Calculated properties

Compound & System & Method & Remark & Result \\
\hline
Cl-terminated Si(100)-(2×1), one Cl per surface dimer atom & reaction PCl3 → PCl2* + Cl* (opening one of the surface's Si-Si bonds), 1.18 nm² cell & r2SCAN+rVV10 & this method missed its lab check on barriers & E$_a$ from the adsorbed state 2.25 eV; apparent activation energy relative to the separated reactants 1.96 eV \\
SiO$_2$ (amorphous, free surface OH: 1.4 nm⁻²) & etch step (*O)3Si(OH) + HF(g) → (*O)2SiF(OH) + *OH (HF breaking the Si-O back bond), at the Si that starts bonded to O at 1.62, O at 1.64, O at 1.64 and O at 1.66 Å, whose 1.64 Å bond breaks, 1.45 nm² cell & rev-vdW-DF2//r2SCAN+rVV10 & r2SCAN+rVV10 missed its lab check on barriers; a lower adsorbed state, with the proton already passed, may exist; one patch of a glass that a learned potential made; one site of one small amorphous model; the surface is metastable, as it has a lower form & energy barrier from the adsorbed reactants to the transition state 1.09 eV \\